Computed values

## CdGe0.375Si0.625As2 (I-42d), random alloy
HSE06 results
computed band-gap energy: 1.11 eV

## Cu₄Na₂S₃ (C2/m), P_S center, Wyckoff 4i, x = 0.03, y = 0, z = 0.77, growth conditions giving the defect its lowest formation energy
r2SCAN with HSE06 band edges results
defect formation energy at the valence band maximum (q = 0): 0.62 eV
defect formation energy at the valence band maximum (q = -1): 0.82 eV